Computed values

An In atom (bonded to 5 O; 2.60 Å from the defect) at interstitial H (charge +1; as a hydroxyl; nearest metals In at 2.6 Å, In at 2.6 Å, Zn at 3.7 Å, Zn at 3.7 Å and Zn at 3.8 Å) in low-density amorphous InGaZnO4 (4.75 g/cm³) was studied in r2SCAN meta-GGA (remark: not checked against measurements; a learned potential made the glass; without the cell's charged background, about 0.2 eV higher per unit of positive charge; with the core hole its sign may differ), where its initial-state In 1s binding-energy shift (relative to its element's mean in the defect-free film) equals -0.12 eV and its initial-state In 1s binding-energy shift (relative to the same atom without the defect) equals -0.21 eV.
An In atom (bonded to 6 O; 3.86 Å from the defect) at an O vacancy holding two H (charge +2; as one H on metal and a hydroxyl; the missing O was bonded to 1 In, 1 Ga and 1 Zn; nearest metals Ga at 1.8 Å, Zn at 2.1 Å, In at 2.1 Å, Ga at 3.0 Å and Zn at 3.6 Å) in amorphous In-Ga-Zn oxide (In:Ga:Zn = 2:1:1) was studied in r2SCAN meta-GGA (remark: not checked against measurements; a learned potential made the glass; includes a lasting rearrangement of the glass; without the cell's charged background, about 0.2 eV higher per unit of positive charge; with the core hole its sign may differ), where its initial-state In 1s binding-energy shift (relative to its element's mean in the defect-free film) equals 0.06 eV and its initial-state In 1s binding-energy shift (relative to the same atom without the defect) equals 0.02 eV.